an O vacancy with added N near the interface of Al2O3 on Ga-terminated GaAs(001), 0.1 Å into the amorphous Al2O3 from interface 1, the upper cation-terminated (001) face of GaAs against Al2O3 by HSE06 (remark: one site in one model; this method missed its lab check) → (0/-1) charge transition level above the VBM of GaAs 0.03 eV